bare Mo(110), surface Mo atom (bonded to H and 10 Mo; level with the adsorbate-free surface's top heavy atom) beside reacted AlHMe2 (split into CH3Al (on Mo), H (on Mo) and CH3 (on Mo)), coverage 0.89 per nm² by PBEsol ΔSCF on r²SCAN+rVV10 geometries (remark: its lab check passed, but had no case like this; other products may be lower) → Mo 3d5/2 BE (vs. E$_F$, one-point calibration to experiment) 227.73 eV, Mo 3d5/2 binding energy shift relative to the substrate peak -0.17 eV